C15 ScAl2 (space group Fd-3m) | DFT (r2SCAN) | ρ: 3.05 g/cm^3 | signed distance to the hull of all other phases (positive above): -50 meV/atom | energy of cohesion: 4.27 eV per atom | DOS at the Fermi level: 0.57 per eV per atom [experimental value: density 3.017 g/cm³ (X-ray density)]
RbS<sub>5</sub>SbY<sub>2</sub> (space group P2<sub>1</sub>/c) | DFT (r2SCAN) | average volume per atom: 27 Å³/atom
scheelite-type NaO<sub>4</sub>Tc | DFT (r2SCAN) | ρ: 3.74 g/cm^3 | energy of cohesion: 4.89 eV per atom
intermetallic TiFe<sub>2</sub>Co<sub>5</sub> (space group I4/mmm) | DFT (r2SCAN) | ρ: 8.06 g/cm^3 | energy of cohesion: 4.87 eV per atom | DOS at the Fermi level: 0.543 per eV per atom
intermetallic CsRb<sub>4</sub>AgBi<sub>2</sub> (space group R-3m) | r²SCAN+rVV10 | average volume per atom: 43 Å³/atom
calcium nickel fluoride (CaNiF<sub>6</sub>) (space group R-3) | DFT (r2SCAN) | average volume per atom: 11 Å³/atom
rubidium sodium zirconium fluoride (RbNaZrF<sub>6</sub>) (space group Immm) | DFT (r2SCAN) | average volume per atom: 17 Å³/atom
CO<sub>3</sub>Tl<sub>2</sub> (space group Cm) | DFT (r2SCAN) | ρ: 6.77 g/cm^3 | energy of cohesion: 4.59 eV per atom [experimental value: CO3Tl2 (monoclinic, C2/m): density 7.11 g/cm³ (298 K)]
NaLi8NSe3 (space group Pm-3m) | DFT (r2SCAN) | total magnetic moment per atom: 0.0 μ_B/atom
lithium tin sulfide (LiSnS<sub>2</sub>) (space group Fd-3m) | DFT (PBEsol) | average volume per atom: 19 Å³/atom
gadolinium copper silicide (GdCu<sub>2</sub>Si<sub>2</sub>) (space group I4/mmm) | DFT (PBE) | ρ: 7.05 g/cm^3 | signed distance to the hull of all other phases (positive above): -135 meV/atom | energy of cohesion: 4.57 eV per atom | DOS at the Fermi level: 0.27 per eV per atom
BeC<sub>2</sub>N<sub>4</sub>Sr (space group Pbcn) | DFT (r2SCAN) | average volume per atom: 13 Å³/atom
PbIF (space group P4/nmm) | an optimally tuned hybrid (PBE-based) | optimally tuned short-range exact-exchange fraction: 36.1 % | position variance ⟨r²⟩ − ⟨r⟩² of the tuning Wannier function: 3.38 Å²
LiMoSTe (space group F-43m) | DFT (r2SCAN) | E<sub>f</sub>: -0.8 eV per atom
iron aluminum niobium oxide (FeAlNbO<sub>6</sub>) (space group P1), element: Li | derived from the filling of voids (a learned potential's choice of filling) | Li intercalation capacity: 96 mAh/g
lithium palladium oxide (Li<sub>2</sub>Pd<sub>3</sub>O<sub>7</sub>) (space group P3) | DFT (r2SCAN) | total magnetic moment per atom: 0.0 μ_B/atom
As<sub>2</sub>ClCu (space group C2/m) | the RPA on formation and cohesion (on PBEsol's orbitals) (remark: from grey As) | ΔE<sub>f</sub>^RPA: -0.31 eV per atom
MnCr2Se3S (space group Cm) | hybrid DFT (HSE06) | computed bandgap energy: 1.4 eV
α-Na<sub>2</sub>O<sub>3</sub>Pt (space group C2/c) | DFT (r2SCAN) | E<sub>f</sub>: -1.3 eV per atom
cubic perovskite CsCaBr3 (space group Pm-3m) | hybrid DFT (HSE06) | computed minimum direct band gap: 5.97 eV
Be2C3N6H3(NH2) (space group P1) | DFT (PBE) | E<sub>f</sub>: -0.3 eV per atom
rhodium osmium sulfide (RhOsS<sub>3</sub>) (space group R32) | DFT (r2SCAN) | total magnetic moment per atom: 0.0 μ_B/atom
Li2MnTeO6 (space group R-3) | DFT (r2SCAN) | E<sub>f</sub>: -1.8 eV per atom
cesium ytterbium bromide (CsYb<sub>2</sub>Br<sub>5</sub>) (space group I4/mcm) | r²SCAN+rVV10 | total magnetic moment per atom: 0.0 μ_B/atom